Calculated properties

- 180-degree domain wall lying in (100) in ferroelectric Pca21 HfO2, with the tetragonal pattern reversed and the polar layers in register, at -1% biaxial strain across the polar axis: r2SCAN+rVV10 (remark: not checked against measurements) domain wall formation energy per unit area 226.3 mJ/m², E_b for moving the whole wall by one step via oxygen crossing the cation plane 37.8 mJ/m², field that removes the barrier for the whole wall to move at 0 K (with oxygen crossing the cation plane) 4.1 MV/cm, polarisation change across the domain wall, with oxygen crossing the cation plane 134.8 μC/cm², expansion perpendicular to the domain wall -5 pm
- 180-degree domain wall lying in (010) in ferroelectric Pca21 ZrO2, with the tetragonal pattern kept and the polar layers shifted by half a cell, strained across the polar axis by 0% along a and -1.5% along b: r2SCAN+rVV10 (remark: not checked against measurements) domain wall formation energy per unit area 316.5 mJ/m², barrier for the whole wall to move one step, with oxygen staying in its cation tetrahedron 55.3 mJ/m², lattice depinning field of a rigid domain wall at 0 K for the path keeping oxygen in its cation tetrahedron 3.0 MV/cm, polarization step across the wall, oxygen staying in its cation tetrahedron 113.4 μC/cm², expansion perpendicular to the domain wall 10 pm